Formula	Symmetry	System	Theory	Remark	Overall reaction energy per removed atom [eV]
bulk solid AlF3	R-3c	etch reaction AlF3(s) + Htfac(g) → AlF2(tfac)(g) + HF(g) (tfac = trifluoroacetylacetonate)	r²SCAN+rVV10	-	2.39
LaCl3 (10-10)	-	reaction La* + 3 Cl* + 2 HCOOH(g) → La vacancy + LaCl(HCOO)2(g) + 2 HCl(g) at a top La atom (originally bonded to 8 Cl), 1.96 nm^2 surface supercell	HSE06-D3(BJ)//r²SCAN+rVV10	r2SCAN+rVV10 missed its lab check on which materials etch	4.84
bulk solid SnF4	I4/mmm	etch reaction SnF4(s) + 2 CH3SH(g) → SnF2(SCH3)2(g) + 2 HF(g)	rev-vdW-DF2//r²SCAN+rVV10	only r2SCAN+rVV10 has a lab check's verdict	0.85
F-terminated m-HfO2(-111) (18.3 F nm⁻²)	-	reaction Hf* + 4 F* + 3 H(Me2amd)(g) → Hf vacancy + HfF(Me2amd)3(g) + 3 HF(g) (Me2amd = N,N'-dimethylacetamidinate) at a top Hf atom (originally bonded to 6 F; already out on the surface, 6.3 Å from its lattice site), 1.31 nm² supercell with the surface rebuilt	rev-vdW-DF2//r²SCAN+rVV10	r2SCAN+rVV10 missed its lab check on which materials etch; the surface has many rebuilt forms, and lower ones may exist; the surface is metastable, as it has a lower form	3.33
five-coordinate site of ScF3(100)	-	reaction Sc* + 3 F* + 3 Htfac(g) → Sc vacancy + Sc(tfac)3(g) + 3 HF(g) (tfac = trifluoroacetylacetonate) at a top Sc atom (originally bonded to 5 F), 1.62 nm^2 surface supercell	r²SCAN+rVV10	this method missed its lab check on which materials etch; includes a rearrangement of the surface; the vacancy's form may be peculiar to r2SCAN+rVV10	3.98
bulk solid ZrF4	C2/c	etch reaction ZrF4(s) + 4 CH3COOH(g) → Zr(CH3COO)4(g) + 4 HF(g)	r²SCAN+rVV10	-	2.97
bulk GaF3	R-3c	etch reaction GaF3(s) + 2 CF3COOH(g) → GaF(CF3COO)2(g) + 2 HF(g)	rev-vdW-DF2//r²SCAN+rVV10	only r2SCAN+rVV10 has a lab check's verdict	1.91